DFT results

CaGa₂GeO₆ (space group #15)
functional: r²SCAN
electron effective mass at 6° from c*: 0.38 mₑ
effective mass of electrons in the plane perpendicular to that direction: 0.39 mₑ

SrNiCuSi (space group #187)
functional: r²SCAN
Drude plasma energy ħΩ_p: 5.00 eV
vF,rms: 6.17 ×10⁵ m/s
ρ·λ: 13.8 ×10⁻¹⁶ Ω m²
minimum unscreened plasma frequency: 1.69 eV
maximum plasma energy ħω_p: 6.01 eV
best-axis ρλ: 9.72 ×10⁻¹⁶ Ω m²

CaScPt₂Zn₂ (space group #164)
functional: r²SCAN
mean atoms-in-molecules (AIM) basin volume for Ca: 14.3 Å^3
mean atoms-in-molecules (AIM) basin volume for Sc: 10.7 Å^3
mean atoms-in-molecules (AIM) basin volume for Pt: 28.9 Å^3
mean atoms-in-molecules (AIM) basin volume for Zn: 16.2 Å^3

MnO₂ (manganese dioxide) (space group #60)
functional: r2SCAN+U shifted to the HSE06 gap
index of refraction for a-polarized light (589 nm): 3.10
refractive index along the b axis at 589 nm: 3.18
c-axis refractive index at 589 nm: 3.13
experiment: MnO2 (phase not stated): refractive index 2.4

MgRuGe (space group Pnma)
functional: r²SCAN
ΔEf: -0.33 eV/atom

HoInSnCl₆ (space group #149)
functional: r2SCAN+rVV10
hole effective mass in the ab plane: 1.2 mₑ
hole effective mass along the c axis: 3.5 mₑ

SrNdAl3O7 (space group Cmm2)
functional: r²SCAN
remark: 4f levels left out
energy above the convex hull: 6 meV/atom
ρ_calc: 4.41 g/cc

Zr₂NbMn₉ (space group #166)
functional: r²SCAN
largest local spin moment inside an integration sphere: 3.33 Bohr magnetons

InCrBr₆ (space group #5)
functional: HSE06
largest absolute integrated magnetization in any Cr atomic sphere: 2.92 Bohr magnetons

Sc2MgNb (space group Cmmm)
functional: r²SCAN
electric field gradient (EFG) Vzz at scandium nuclei: -1.90 ×10²¹ V/m²
quadrupole asymmetry parameter for scandium: 0.91
Sc NQCC (absolute value): 10.1 MHz
maximum scandium nuclear quadrupole resonance (NQR) frequency: 1.98 MHz
electric field gradient (EFG) Vzz at magnesium nuclei: -1.49 ×10²¹ V/m²
quadrupole asymmetry parameter for magnesium: 0.41

NpTeCl (space group #59)
functional: r2SCAN+rVV10
electron effective mass along the b axis: 2.9 mₑ
effective electron mass in the a direction: 3.0 mₑ
conduction-band effective mass along c: 17 mₑ

Y2Ir3Ge (space group P63/mmc)
functional: r²SCAN
real permittivity ε′ at 633 nm: 3.5
imaginary part of the relative permittivity at 633 nm: 17

Sr₃Ru₂Ge₇ (space group #65)
functional: r²SCAN
electric field gradient (EFG) Vzz at ruthenium nuclei: -3.23 ×10²¹ V/m²
quadrupole asymmetry parameter for ruthenium: 0.11
Ru NQCC (absolute value): 35.9 MHz
maximum ruthenium nuclear quadrupole resonance (NQR) frequency: 10.7 MHz

CsCu₂NbTe₄ (space group #33)
functional: r2SCAN + spin-orbit coupling
r2SCAN Eg w/ SOC: 1.14 eV

TiCo2Al3 (space group P4/mmm)
functional: r²SCAN
Co NQCC (absolute value): 10.5 MHz
maximum cobalt nuclear quadrupole resonance (NQR) frequency: 2.24 MHz

CeTmS₃ (space group #11)
functional: r²SCAN
remark: 4f levels left out
energy above the convex hull: 2 meV/atom
ρ_calc: 5.88 g/cc
total magnetization excluding the 4f moments of thulium: 1 μB per formula unit
experiment: density 5.8 g/cm³ (CeTmS3 type, X-ray)